DFT results

Ba<sub>2</sub>CoRuO<sub>6</sub> in I4/mmm by r²SCAN+U => E<sub>f</sub> -2.10 eV per atom
Tl2GeMoF6 in Fm-3m by r²SCAN+U => E<sub>f</sub> -1.85 eV per atom
Cs2NbClF6 in Fmm2 by r²SCAN+rVV10 => E<sub>f</sub> -3.17 eV per atom
silicon tetrafluoride in I-43m by r²SCAN+D4 => E<sub>f</sub> -3.39 eV per atom
rubidium in Fddd by r²SCAN => E<sub>f</sub> 0.06 eV per atom
EuAuCl in Pnma by PBE => E<sub>f</sub> -1.43 eV per atom
Si<sub>2</sub>As<sub>2</sub>Se<sub>7</sub> in Imm2 by HSEsol => E<sub>f</sub> -0.28 eV per atom
Tl<sub>2</sub>Ba<sub>3</sub>Se<sub>4</sub> in P-3m1 by r²SCAN+rVV10 => E<sub>f</sub> -1.74 eV per atom
iron tetrachloride in Cmmm by r²SCAN+rVV10 => E<sub>f</sub> -0.82 eV per atom
YBiBr<sub>6</sub> in C2/m by r²SCAN+D4 => E<sub>f</sub> -1.49 eV per atom
B<sub>2</sub>TeSe<sub>2</sub> in Cmcm by r²SCAN+rVV10 => E<sub>f</sub> 0.11 eV per atom
YRhGe<sub>2</sub> in Immm by r²SCAN => E<sub>f</sub> -0.90 eV per atom